Simulation summary

| crystal | space group | functional | remark | static relative permittivity |
|---|---|---|---|---|
| Ga4B2N4AsP | Cm | DFT (PBEsol) | doubtful | 12 |
| LiSr2AgP2 | P-6m2 | DFT (PBEsol) | doubtful | 25 |